C3Si5 [I-42m] by DFT-r2SCAN -> cell volume per atom 12.4 Å^3/atom
NbRhCo3Ni [No. 160] by DFT-PBEsol -> cell volume per atom 11.9 Å^3/atom